Computed values

Ca<sub>2</sub>RhPd in P4/mmm, No. 123 was studied in r2SCAN, where its mean Bader basin volume V<sub>Bader</sub> of Ca equals 13.0 Å³, its mean Bader basin volume V<sub>Bader</sub> of Rh equals 27.8 Å³ and its mean Bader basin volume V<sub>Bader</sub> of Pd equals 27.9 Å³.